Computed values

Task: estimate the r2SCAN+rVV10 result for Tl2UTe2Br2 [P-1, no. 2].
Answer: hole DOS mass m_dh 7.3 m_0, VB effective density of states at 300 K 4.9e+20 cm⁻³ and ΔE to next VB (same spin) 0.00 eV

Task: estimate the r2SCAN+rVV10 result for ScPuBr4 [P-1, no. 2].
Answer: hole DOS mass m_dh 7.1 m_0, VB effective density of states at 300 K 4.7e+20 cm⁻³ and ΔE to next VB (same spin) 0.18 eV

Q: What does r2SCAN+rVV10 give for Ge2SiAs3 [C2/m, no. 12]?
A: The hole DOS mass m_dh is 1.2 m_0, the VB effective density of states at 300 K is 3.5e+19 cm⁻³ and the energy separation ΔE to the next valence band is 0.36 eV.

Task: estimate the r2SCAN+rVV10 result for C12H9Ag3As2N2O12 [P-1, no. 2].
Answer: hole DOS mass m_dh 6.6 m_0, VB effective density of states at 300 K 4.2e+20 cm⁻³ and energy separation ΔE to the next valence band 0.06 eV